Computed values

Task: estimate the DFT-HSE06 result for a (11-20) film of Y2PtTe (about 12 Å thick (on the ordered crystal's own axes), with Ir for the outermost Pt) (remark: doubtful: the average over energy may be far from the value at the Fermi level itself, and can even change the other way).
Answer: density of states within about 0.2 eV of the Fermi energy 0.294 states/eV per atom

Q: What does PET-OMAD-S (machine-learned potential) give for the (1 0 1) surface of Y-Ag-Zn compound Y3AgZn2 (space group P4/mmm) (10.1 Å film)?
A: The E_surf is 1.28 J/m^2.

Q: What does DFT-PBEsol give for the (101) surface of Sc3Cu2Al (space group P4/mmm) (9.2 Å film)?
A: The E_surf is 1.78 J/m^2.

Q: What does DFT-PBEsol give for Co substituting for Ca in cubic CaSiO3 perovskite (space group Pm-3m) (1 in 7)?
A: The total magnetic moment per cell is 3 μB and the maximum spin magnetic moment on a single atom is 2.584 μB.

Task: estimate the DFT-PBEsol result for the (0 1 0) surface of Ti2VSi2Ge (space group Cmmm) (12.8 Å film).
Answer: E_surf 1.28 J/m^2

Q: What does PBEsol+DMFT give for a neutral Mo-on-S antisite (site 4 of 8) in ZrNb2MoS8 (space group P3m1) (36-atom cell) (remark: doubtful: a label or description may not fit the structure that was computed)?
A: The maximum dynamically screened moment of a d shell in the paramagnetic state is 1.878 μB and the max. d-shell μ_inst is 2.442 μB.

Q: What does DFT-PBEsol give for a neutral Sn-site vacancy in ordered Sn0.125Ge0.75Si0.125 (space group R3) (32-atom cell)?
A: The density of states within about 0.4 eV of the Fermi energy is 0.275 states/eV per atom.

Q: What does HISS give for B5P2AsSb2 (space group C2) (remark: doubtful)?
A: The electron effective mass m* is 0.28 m0.

Q: What does DFT-HSE06 give for a neutral Au-on-Ca antisite defect in CaAu2GaGe (calcium gold gallium germanide) (space group P4/nmm) (30-atom cell)?
A: The density of states within about 0.4 eV of the Fermi energy is 0.350 states/eV per atom.

Q: What does optPBE-vdW give for a neutral Tl-on-P antisite defect in Pt5TlP (platinum thallium phosphide) (space group P4/mmm) (28-atom cell, from the pure elements) (remark: doubtful: it includes the strain energy of another functional's geometry)?
A: The energy of formation is 3.85 eV.

Q: What does DFT-HSE06 give for ErCuPb (space group P63mc)?
A: The calculated electronic band gap is 0.00 eV.

Q: What does TASK give for Te substituting for S (site 4 of 6) in a sheet of Sb3AsS6 (1 in 18)?
A: The ionisation energy is 5.42 eV.